MACE-MPA-0 (machine-learned potential) predicts that Bi$_{3}$TiAl$_{2}$O$_{9}$ (space group P$\bar{3}$m1, No. 164) (remark: without LO-TO splitting) has a highest zone-center phonon of 736 cm⁻¹.

r²SCAN predicts that Sn$_{2}$GePb (space group P$\bar{6}$m2, No. 187) (-1.6% biaxial strain in the (10-10) plane) has a density of states within about 0.2 eV of the Fermi level of 0.143 states/eV per atom, an energy relative to the unstrained cell of 4.794 meV/atom and a mean in-plane stress, positive in tension of -1.384 GPa.

r²SCAN predicts that MgZrN2 (space group I41/amd) has a bulk modulus of 199 GPa.

vdW-DF3-opt1 gives LiAlS$_{2}$ (space group I$\bar{4}$2d, No. 122) a bulk modulus of 49 GPa.

r²SCAN predicts that AuZn$_{2}$Sn (space group P4/mmm, No. 123) has a calculated band gap of 0.0 eV.

v2-sregTM gives ZrNbMn2Ge2 (space group P4mm) (on the lattice of ZrNbV2Ge2) a magnetic moment of 0.8 μB per atom.

r²SCAN gives NbWRu2Ni4Si10 (space group C2) (at 4.5 GPa) a volume of 14 Å³ per atom.

r²SCAN gives ZrMn6GaSn5 (space group P-6m2) (on the lattice of ZrMn6GaPb5) a bulk modulus of 48 GPa.